First-principles data

According to r²SCAN+rVV10, an osmium adatom on rhodium (100) (remark: the program warned about an electronic state) has a distance to the nearest Rh atom (at the easiest hop's saddle) of 2.30 Å, a height above the clean surface's outermost atom (at the easiest hop's saddle) of 1.76 Å, a Bader charge (at the easiest hop's saddle) of 0.10 e and a magnitude of its Hirshfeld spin moment (at the easiest hop's saddle) of 2.29 μB.